Computed values

Pnma TaVO5(100) on Cmc21 Si2N2O(100)
functional: r2SCAN+rVV10
shortest distance across the interface: 1.61 Å

MoS2 on CdI2
functional: r2SCAN+rVV10 with HSE06 band edges
remark: this method failed a lab check: barrier for holes
valence band discontinuity ΔEv (positive if higher in CdI2): -0.443 eV

Cr(110)/cubic ZrO2(110)
functional: r2SCAN+rVV10
remark: this method failed a lab check: work of separation
work of separation: 2.22 J m⁻²

Ta2C(0001) contact to Sr3Ti2O7(001)
functional: r2SCAN+rVV10 with HSE06 band edges
remark: this method failed a lab check: a barrier's change between two metals on one substrate
n-type Schottky barrier: -0.0714 eV
p-type Schottky barrier: 3.52 eV

ThRh3(100)/Sr2Nb5O9(001)
functional: r2SCAN+rVV10
work of separation: 2.71 J m⁻²
shortest distance across the interface: 2.50 Å
contact potential Vc: 0.611 eV

Al(111) contact to CuInTe2(110)
functional: r2SCAN+rVV10 with HSE06 band edges
remark: this method failed a lab check: a barrier's change between two metals on one substrate
n-type Schottky barrier: 0.300 eV
p-type Schottky barrier: 0.531 eV

Pd(100)/HfPdSn(100)
functional: r2SCAN+rVV10
remark: this method failed a lab check: work of separation
work of separation: 3.79 J m⁻²

MoS2 on HfNBr
functional: r2SCAN+rVV10 with HSE06 band edges
conduction band discontinuity ΔEc (positive if higher in MoS2): -0.145 eV